{"compound": "monoclinic ZrO2", "space_group": "P21/c", "system": "Cl on O's site next to interstitial O, charge -1, on the O site with 3 Zr at 2.05 to 2.16 Å, atom: Zr with 6 O at 2.07 to 2.19 Å and 1 Cl at 2.49 Å, 2.3 Å from the defect", "method": "HSE06 ΔSCF on r2SCAN geometries", "remark": "such values missed their lab check, which had only other elements", "ΔE_B(Zr 3d) relative to the perfect crystal [eV]": -0.01}